Calculated properties

Crystal & System & Method & Remark & O 1s binding energy shift without final-state effects, relative to the O average in the defect-free film [eV] & Initial-state oxygen 1s core-electron binding energy minus that of the same atom without the defect [eV] \\
\hline
amorphous In-Zn mixed oxide with a molar In-to-Zn ratio of 1:1 & O atom (bonded to 4 Zn; 3.16 Å from the defect) at interstitial H (charge -1; as H on metal; nearest metals In at 1.8 Å, Zn at 2.3 Å, Zn at 2.7 Å, Zn at 2.9 Å and Zn at 3.0 Å) & DFT-r2SCAN & not checked against measurements; a learned potential made the glass; usually not the lowest form at this charge; includes a lasting rearrangement of the glass; without the cell's charged background, about 0.2 eV higher per unit of positive charge; with the core hole its sign may differ & 0.30 & 0.07 \\
a-InGaZnO4 obtained at a quenching rate of 3 K ps⁻¹ & O atom (bonded to 3 Ga; 3.94 Å from the defect) at interstitial H (charge +1; as a hydroxyl; nearest metals Ga at 2.3 Å, Zn at 2.4 Å, Zn at 2.5 Å, Ga at 2.6 Å and Zn at 3.2 Å) & DFT-r2SCAN & not checked against measurements; a learned potential made the glass; without the cell's charged background, about 0.2 eV higher per unit of positive charge; with the core hole its sign may differ & 0.32 & -0.02 \\